Calculated properties

Formula	Symmetry	System	Method	Remark	Result
Cu2LaSi2	No. 139	at the r2SCAN equilibrium geometry	HSE06	-	ballistic conductance per unit area across the (001) plane 0.503 ×10¹⁵ S/m²; ballistic conductance per unit area across the (100) plane 0.482 ×10¹⁵ S/m²; ballistic conductance per unit area across the (110) plane 0.454 ×10¹⁵ S/m²; ballistic conductance per unit area across the (101) plane 0.489 ×10¹⁵ S/m²; ballistic conductance per unit area across the (111) plane 0.465 ×10¹⁵ S/m²
otherwise uncovered (001) face of silicon in its 2×1 reconstruction	-	band of the antisymmetric Si-H stretch of SiH2 bonded to Ge and Si (one mode per cell) at the reacting site before the step SiH2* → SiH* + H* (bridging neighbouring atoms of two dimers in one row (Si and Ge)), cell area 2.4 nm²	rev-vdW-DF2	-	mean bond length ⟨r⟩ of the stretching bonds 1.503 angstrom
the reaction BH2OH* → BH2* + OH* on Mo(110)	-	-	r²SCAN+rVV10//rev-vdW-DF2	not checked against measurements	reaction energy for separately adsorbed reactants and products -0.38 eV
self-trapped holes (a peroxide at charge +2) in amorphous In-Ga oxide (In:Ga = 2:1)	-	on atoms within a few Å of an O site at the top of the valence band, originally bonded to Ga at 1.81 Å, In at 2.08 Å, In at 2.14 Å, Fermi level at the conduction band minimum, against the perfect film	r2SCAN	a learned potential made the glass; not checked against measurements, and a related check on crystals missed; a single hole may be bound too weakly; one site in one model	energy required to form the defect in charge state +1 1.30 eV